W₅MoN₆ [P3m1] (under +2.25% shear between [0001] and [11̄00]) was studied in PBEsol, where its average nearest-neighbour interatomic distance equals 1.986 Å, its shortest center-to-vertex distance in the N coordination polyhedron equals 1.974 Å and its distance from nitrogen to the furthest atom in its first coordination sphere equals 2.078 Å. Sn₂HfSiO₈ [Cmm2] (lattice fixed to that of Sn₂GeSiO₈) was studied in PBEsol, where its average nearest-neighbour interatomic distance equals 1.866 Å and its Hf-site bond length averaged over the 6 nearest neighbours equals 2.018 Å. An atomically thin sheet of WSeTe (under an in-plane biaxial strain of -2.4%) was studied in r2SCAN, where its average nearest-neighbour interatomic distance equals 2.582 Å, its thickness between the outermost atoms equals 3.813 Å, its shortest center-to-vertex distance in the W coordination polyhedron equals 2.517 Å and its distance from tungsten to the furthest atom in its first coordination sphere equals 2.714 Å. A sheet of ScGe2SbS5 (+0.5% biaxial strain in its plane) was studied in PBE, where its average nearest-neighbour interatomic distance equals 2.651 Å, its thickness between the outermost atoms equals 12.42 Å, its shortest center-to-vertex distance in the Sb coordination polyhedron equals 2.653 Å and its distance from antimony to the furthest atom in its first coordination sphere equals 2.909 Å. ordered Ga₀.₅Al₀.₅N [P3m1] (under +6.75% shear between [112̄0] and [11̄00]) was studied in LDA, where its average nearest-neighbour interatomic distance equals 1.890 Å, its shortest center-to-vertex distance in the Al coordination polyhedron equals 1.882 Å and its distance from aluminum to the furthest atom in its first coordination sphere equals 1.908 Å. Within r2SCAN, cubic CdTe (+2.4% uniaxial deformation along [111], cell otherwise fixed) is found to have an average nearest-neighbour interatomic distance of 2.859 Å, a shortest center-to-vertex distance in the Te coordination polyhedron of 2.859 Å and a distance from tellurium to the furthest atom in its first coordination sphere of 2.875 Å. Within PBEsol, Fe₂Co₃Ag₃ [P4mm] (lattice fixed to that of Fe₂Co₃Cu₃) is found to have an average nearest-neighbour interatomic distance of 2.378 Å and an Ag-site bond length averaged over the 12 nearest neighbours of 2.570 Å. Within PBE, pyrochlore Gd₂Sn₂O₇ (-4.5% biaxial strain in (001), no Poisson relaxation) is found to have an average nearest-neighbour interatomic distance of 2.082 Å, a shortest center-to-vertex distance in the Sn coordination polyhedron of 2.023 Å and a distance from tin to the furthest atom in its first coordination sphere of 2.036 Å. ordered Li₀.₈Na₀.₂F [I4/mmm] (under +1.12% shear between [001] and [100]) was studied in PBEsol, where its average nearest-neighbour interatomic distance equals 1.969 Å, its shortest center-to-vertex distance in the Li coordination polyhedron equals 1.929 Å and its distance from lithium to the furthest atom in its first coordination sphere equals 2.222 Å. InCuF₂Cl₂ [P4mm] (lattice fixed to that of LuCuF₂Cl₂) was studied in PBE+D3(BJ), where its average nearest-neighbour interatomic distance equals 2.267 Å and its In-site bond length averaged over the 4 nearest neighbours equals 2.090 Å. Within LDA, TaNbVN₃ [P3m1] (+2% uniaxial deformation along [11̄00], cell otherwise fixed) is found to have an average nearest-neighbour interatomic distance of 2.145 Å, a shortest center-to-vertex distance in the V coordination polyhedron of 2.094 Å and a distance from vanadium to the furthest atom in its first coordination sphere of 2.121 Å. Within PBE, LuNbO₄ [Cmmm] (lattice fixed to that of LaNbO₄) is found to have an average nearest-neighbour interatomic distance of 2.102 Å and a Lu-site bond length averaged over the 6 nearest neighbours of 2.346 Å. PdSe₂O₅ [C2/c] (-3% biaxial strain in (010), no Poisson relaxation) was studied in rev-vdW-DF2, where its average nearest-neighbour interatomic distance equals 1.775 Å, its shortest center-to-vertex distance in the Se coordination polyhedron equals 1.719 Å and its distance from selenium to the furthest atom in its first coordination sphere equals 1.815 Å. Within PBEsol, Pb3S2Se [P-3m1] (-3% biaxial strain in the (0001) plane, other dimensions held) is found to have an average nearest-neighbour interatomic distance of 2.918 Å, a shortest center-to-vertex distance in the S coordination polyhedron of 2.898 Å and a distance from sulfur to the furthest atom in its first coordination sphere of 2.900 Å. Within PBE, Al₇P₂As₅ [R3m] (+1% biaxial strain in (0001), no Poisson relaxation) is found to have an average nearest-neighbour interatomic distance of 2.453 Å, a shortest center-to-vertex distance in the P coordination polyhedron of 2.395 Å and a distance from phosphorus to the furthest atom in its first coordination sphere of 2.450 Å. Within PBEsol, TiSi₃C₄ [P3m1] (lattice fixed to that of ZrSi₃C₄) is found to have an average nearest-neighbour interatomic distance of 1.943 Å and a Ti-site bond length averaged over the 4 nearest neighbours of 2.040 Å.